DFT results

Within HISS, the C_Si defect near the polar-face SiO2/4H-SiC interface (a-SiO2/4H-SiC(000-1) C-face, interface 2, 1.3 Å into the a-SiO2, site bonded to 4 O) (remark: one site in one model; shallow levels aren't counted; includes a wider rearrangement of the stack; involves a charge that breaks a bond of the interface's own) is found to have a stable charge with the Fermi level at the VBM of 4H-SiC of 2 e and a stable charge with the Fermi level at the CBM of 4H-SiC of -2 e.